Simulation summary

amorphous InGaZnO4 of low density (4.75 g/cm³), Zn atom (bonded to 4 O; to 3 O without the defect; 2.33 Å from the defect) at an O vacancy holding one H (charge +1; as H on metal; the missing O was bonded to 2 Ga and 1 Zn; nearest metals Ga at 1.7 Å, Ga at 1.9 Å, Zn at 2.3 Å, Ga at 3.6 Å and In at 3.8 Å); HSE06 on r2SCAN geometries (remark: such values missed their lab check; a learned potential made the glass); quadrupole coupling C_Q of ⁶⁷Zn: -32.6 MHz